We ran r²SCAN+D3(BJ) on ZnSe (P4/nmm) and found that its relative energy vs. the sphalerite-type polymorph is 194.5 meV atom⁻¹.
When BP (boron phosphide) (P-6m2) is calculated with SevenNet-l3i5 (machine-learned potential) (remark: doubtful: it relaxed to a cell whose proportions differ from the given one's by over 8%), the relative energy vs. the sphalerite-type polymorph is 1447 meV atom⁻¹.
We ran PET-OMAD-S (machine-learned potential) on InN (indium nitride) (P-6m2) and found that its relative energy vs. the sphalerite-type polymorph is 495.1 meV atom⁻¹.
We ran LDA (VWN) on wurtzite indium arsenide (P63mc) (remark: doubtful: it includes the strain energy of another functional's geometry) and found that its relative energy vs. the sphalerite-type polymorph is 9.54 meV atom⁻¹.
When AlAs (aluminum arsenide) (Cmcm) is calculated with PET-OMAD-S (machine-learned potential), the relative energy vs. the sphalerite-type polymorph is 201.3 meV atom⁻¹.
When BeSe (beryllium selenide) (Fm-3m) is calculated with LDA (remark: doubtful: it includes the strain energy of another functional's geometry), the relative energy vs. the sphalerite-type polymorph is 494.5 meV atom⁻¹.
We ran PET-OMAD-S (machine-learned potential) on BAs (Fm-3m) and found that its relative energy vs. the sphalerite-type polymorph is 810.4 meV atom⁻¹.
When wurtzite ZnTe (P63mc) is calculated with PBE, the relative energy vs. the sphalerite-type polymorph is 5.80 meV atom⁻¹.
We ran PET-MAD-S 1.6 (machine-learned potential) on InP (indium phosphide) (P-6m2) and found that its relative energy vs. the sphalerite-type polymorph is 488.0 meV atom⁻¹.
We ran WC on wurtzite gallium antimonide (remark: doubtful: it includes the strain energy of another functional's geometry) and found that its relative energy vs. the sphalerite-type polymorph is 9.86 meV atom⁻¹.
When AlSb (aluminum antimonide) (Cmcm) is calculated with PBE (remark: doubtful: it includes the strain energy of another functional's geometry), the relative energy vs. the sphalerite-type polymorph is 198.7 meV atom⁻¹.
When B1 zinc oxide is calculated with PBEsol, the relative energy vs. the sphalerite-type polymorph is 103.4 meV atom⁻¹.
When wurtzite gallium phosphide (P63mc) is calculated with LDA (remark: doubtful: it includes the strain energy of another functional's geometry), the relative energy vs. the sphalerite-type polymorph is 8.48 meV atom⁻¹.
When 6H-silicon carbide (P63mc) (started as P63mc (form 2)) is calculated with PBE (remark: doubtful: it includes the strain energy of another functional's geometry), the relative energy vs. the sphalerite-type polymorph is -0.12 meV atom⁻¹.
When B4 magnesium selenide is calculated with PBE, the relative energy vs. the sphalerite-type polymorph is -5.30 meV atom⁻¹.
When AlN (aluminum nitride) (P-6m2) is calculated with LDA (VWN) (remark: doubtful: it includes the strain energy of another functional's geometry), the relative energy vs. the sphalerite-type polymorph is 759.6 meV atom⁻¹.
When InSb (indium antimonide) (P63/mmc) is calculated with SCAN (remark: doubtful: it includes the strain energy of another functional's geometry), the relative energy vs. the sphalerite-type polymorph is 176.9 meV atom⁻¹.
We ran Stillinger-Weber (force field) on wurtzite cadmium sulphide (P63mc) (remark: doubtful: it includes the strain energy of another functional's geometry) and found that its relative energy vs. the sphalerite-type polymorph is 0.10 meV atom⁻¹.